Calculated properties

Compound & System & Method & Remark & Energy of the heaped or upright form less the flat-lying form [eV] \\
\hline
Ag5 cluster adsorbed on Si(111) with 1 ML H (H to top Si atom ratio of 1:1) & unreacted on the surface & PBEsol & the same calculation in r2SCAN+rVV10 missed its lab check; the flat form isn't level & 0.06 \\
a 5-atom Sb cluster on α-cristobalite SiO2(101) with 4.9 single silanols per nm² & unreacted with the surface & PBEsol & the same calculation in r2SCAN+rVV10 missed its lab check; the flat form isn't level & -1.03 \\
a 6-atom Ni cluster on bare TiN(100) & unreacted with the surface & r²SCAN+rVV10 & this method missed its lab check & -0.52 \\
W_4 cluster supported on a MoS2 monolayer & unreacted on the surface & HSE06+D3(BJ)//r²SCAN+rVV10 & the same calculation in r2SCAN+rVV10 missed its lab check; rests on an intact structure that is metastable against reacting with the surface; the flat form isn't level & -0.88 \\